{"compound": "interstitial B near the interface of HfO2/SiO2 on Si(001) (model 2)", "system": "0.0 Å into the amorphous SiO2 from interface 3, the second interface of SiO2 with HfO2, bonded to 2 O at charge +3, bonded to 2 Hf + 1 O at charge -1", "method": "hybrid DFT (HSE06)", "remark": "one site in one model; its depth differs with its charge; this method missed its lab check", "isotropic B-11 hyperfine coupling of the atom with the most spin (charge state +2) [MHz]": 788.7}